hafnium platinum silicide (HfPtSi2) (Pmn21) (-3.6% biaxial strain in the (001) plane) was studied in DFT (PBE), where its mean atomic volume equals 15.3 A^3/atom.
ordered Cs0.75Rb0.25Cl0.25I0.75 (R-3m) (+1% biaxial strain in the (10-10) plane) was studied in DFT (PBEsol), where its c equals 7.765 Å, its ρ_calc equals 4.362 g/cc, its average nearest-neighbor distance equals 3.767 Å, its distance from chlorine to the closest atom in its first coordination shell equals 3.767 Å, its distance from Cl to its farthest first-shell neighbor equals 3.883 Å and its out-of-plane strain ε⊥ for the (10-10) orientation equals -0.664 %.
CdPtF6 (R-3) was studied in SevenNet-l3i5 (machine-learned potential), where its E_form equals -1.73 eV per atom.
cesium lithium iron fluoride (Cs2LiFeF6) (P-3m1) was studied in DFT (PBE) (remark: doubtful), where its calculated bandgap equals 1.67 eV.
Within DFT (PBE), ordered In0.25Ga0.25Al0.5N (P-42m) is found to have a cell parameter a of 4.598 Å, a c of 4.593 Å, a ρ_calc of 5.037 g/cc, an average nearest-neighbor distance of 1.960 Å, a distance from indium to the closest atom in its first coordination shell of 2.129 Å and a distance from In to its farthest first-shell neighbor of 2.129 Å.
A sheet of BiSbTe3 (-3% biaxial strain in its plane) was studied in DFT (PBEsol) (remark: without LO-TO splitting), where its ω_max(Γ) equals 183 cm^-1.
strontium lead zirconium oxide (Sr2PbZrO6) (Fm-3m) (at 7.5 GPa) was studied in DFT (r2SCAN), where its cell parameter a equals 8.250 Å, its ρ_calc equals 6.738 g/cc, its average nearest-neighbor distance equals 2.216 Å, its distance from lead to the closest atom in its first coordination shell equals 2.091 Å, its distance from Pb to its farthest first-shell neighbor equals 2.091 Å and its ΔV/V equals -4.425 %.
Within revTPSS, SnCd4STe4 (R3m) (on the lattice of SnGe4STe4) is found to have a mean density of states in a window of roughly ±0.2 eV centred on EF of 0.205 states/eV per atom.